DFT results

Crystal & Symmetry & Method & Theoretical band gap [eV] \\
\hline
NaLuS2 & R-3m & CAM-B3LYP & 6.1 \\
Li5Pt & P4/mmm & hybrid DFT (HSE06) & 0.0 \\